Q: What does r2SCAN+rVV10 give for cubic TiN (100) with a cubic Ca (100) overlayer, coincidence cell 2?
A: The work per unit area to separate the interface into two free surfaces is 1.08 J/m^2, the shortest interatomic distance across the interface is 2.47 Å and the contact potential across the interface is 0.00133 eV.

Q: What does r2SCAN+rVV10 give for monoclinic CoGe (001) with a fcc Pd (100) overlayer, coincidence cell 3?
A: The work per unit area to separate the interface into two free surfaces is 4.12 J/m^2, the shortest interatomic distance across the interface is 2.43 Å and the contact potential across the interface is 0.571 eV.